First-principles data

cubic Ca2YAuO6 (No. 225) / DFT (PBEsol) (remark: doubtful) / m_h* (harmonic average over directions) 1.921 m_e
SrMg2F6 (P-31m) / DFT (LDA) / m_h* (harmonic average over directions) 5.127 m_e / isotropic shear modulus μ (Hill approximation) 34.12 GPa / VRH-averaged elastic modulus E 89.65 GPa / single-crystal elastic constant C11 132.7 GPa / single-crystal elastic constant C12 64.14 GPa
monoclinic NiSiS3 (No. 12) / DFT (LDA) (remark: doubtful) / m_h* (harmonic average over directions) 1.717 m_e
orthorhombic Ca4Bi6O13 (No. 38) / DFT (PBEsol) / m_h* (harmonic average over directions) 1.125 m_e / isotropic shear modulus μ (Hill approximation) 28.04 GPa / VRH-averaged elastic modulus E 73.53 GPa / Poisson's ratio (Voigt–Reuss–Hill average) 0.311 / polycrystalline P-wave velocity 3.737 km/s
BePbZn2S4 (I-42m) / DFT (r2SCAN) / m_h* (harmonic average over directions) 0.532 m_e
monoclinic MgZnPoTe (No. 9) / mTASK / m_h* (harmonic average over directions) 0.459 m_e
monoclinic CsH2As (No. 5) / r2SCAN+D4 / m_h* (harmonic average over directions) 0.607 m_e
trigonal Ca2BaTe3 (No. 164) / LDA (VWN) / m_h* (harmonic average over directions) 0.347 m_e
rhombohedral Cd3HgS3Se (No. 160) / DFT (LDA) / m_h* (harmonic average over directions) 0.113 m_e / isotropic shear modulus μ (Hill approximation) 17.23 GPa / VRH-averaged elastic modulus E 47.33 GPa / single-crystal elastic constant C11 91.07 GPa / single-crystal elastic constant C12 50.93 GPa
orthorhombic In2SeBrCl3 (No. 42) / DFT (r2SCAN) / m_h* (harmonic average over directions) 0.462 m_e / maximum zone-centre phonon frequency ω_max of the modelled cell 244.8 cm⁻¹ / ΔH_mix relative to In2SeCl4 (I4/mmm) and In2SeBr4 (I4/mmm) 2.039 meV atom⁻¹
Ruddlesden–Popper Cs3Cd2Cl7 / r2SCAN+rVV10 (remark: doubtful) / m_h* (harmonic average over directions) 1.049 m_e
trigonal NbGaF6 (No. 149) / DFT (r2SCAN) (remark: doubtful: it relaxed to a cell whose proportions differ from the given one's by over 8%) / m_h* (harmonic average over directions) 1.466 m_e / isotropic shear modulus μ (Hill approximation) 3.31 GPa / VRH-averaged elastic modulus E 9.06 GPa / single-crystal elastic constant C11 12.07 GPa / single-crystal elastic constant C12 7.80 GPa
Mg4ZnSe5 (R3m) / DFT (PBEsol) / m_h* (harmonic average over directions) 0.453 m_e / isotropic shear modulus μ (Hill approximation) 16.58 GPa / VRH-averaged elastic modulus E 44.81 GPa / single-crystal elastic constant C11 77.33 GPa / single-crystal elastic constant C12 38.17 GPa
tetragonal KHSe (No. 107) / DFT (LDA) / m_h* (harmonic average over directions) 0.772 m_e
Rb4Se3S (P3m1) / DFT (r2SCAN) / m_h* (harmonic average over directions) 1.106 m_e
hexagonal RbCsSc2Se4 (No. 187) / DFT (r2SCAN) / m_h* (harmonic average over directions) 0.504 m_e
tetragonal Na2KPO4 (No. 121) / r2SCAN+D3(BJ)-ATM (remark: doubtful) / m_h* (harmonic average over directions) 4.426 m_e
orthorhombic Ba3SrSSe3 (No. 47) / rMS-RPBEl / m_h* (harmonic average over directions) 0.579 m_e / ΔH_mix relative to Ba4SSe3 (Pmmm) and Sr4SSe3 (Pmmm) 8.392 meV atom⁻¹
trigonal YAgS2 (No. 164) / EV93 / m_h* (harmonic average over directions) 0.474 m_e
monoclinic SbGa3Se4TeS (No. 8) / r2SCAN+SOC / m_h* (harmonic average over directions) 1.057 m_e
triclinic SrPbCl2I2 (No. 2) / rVV10 (remark: doubtful) / m_h* (harmonic average over directions) 1.910 m_e
monoclinic Tl3In2I5 (No. 12) / BLYP (remark: doubtful) / m_h* (harmonic average over directions) 0.417 m_e
BaLuO6Br (P312) / WC (remark: doubtful) / m_h* (harmonic average over directions) 4.325 m_e
Ag2PbSiTe4 (I-42m) / DFT (r2SCAN) / m_h* (harmonic average over directions) 0.347 m_e